Simulation summary

amorphous Al0.5Si0.37La0.13O1.685 by hybrid DFT (HSE06) (remark: a learned potential made the glass) => theoretical band gap including tail states 5.72 eV
amorphous Si0.74Al0.26O1.87 by hybrid DFT (HSE06) (remark: a learned potential made the glass) => theoretical band gap including tail states 5.90 eV
amorphous silicon oxynitride (N/(N+O) = 0.36) by hybrid DFT (HSE06) (remark: a learned potential made the glass) => theoretical band gap including tail states 4.22 eV
amorphous Al0.55Sr0.21Si0.15La0.09O1.47 by hybrid DFT (HSE06) (remark: a learned potential made the glass) => theoretical band gap including tail states 5.21 eV
amorphous silicon strontium oxynitride (Sr/(Si+Sr) = 0.49, N/(N+O) = 0.34) by hybrid DFT (HSE06) (remark: a learned potential made the glass) => theoretical band gap including tail states 3.61 eV